First-principles data

Calculations on Fe2 O5 Sr2 (Pbam) with DFT (r2SCAN) yield a shear elastic modulus of 59 GPa and an E of 154 GPa.
With the Bethe-Salpeter equation (on r2SCAN's bands, from G0W0's gap), we obtain for KTlMoO4 (C2/m) (gap: G0W0) a calculated E_opt (lowest bright exciton, QP gap from G0W0) of 4.80 eV.